Calculated properties

NbSi2 (space group P6222), dissolved Bi, rich limits set by the pure elements or spontaneous vacancies, ignoring other compounds
functional: r²SCAN
remark: this method missed its lab check
equilibrium activation energy Q for diffusion via Si vacancies in the Nb-rich limit, measured from its lowest-energy site: 2.01 eV
activation energy for Si-vacancy-mediated diffusion at equilibrium under Si-rich conditions, referenced to the most stable site: 2.81 eV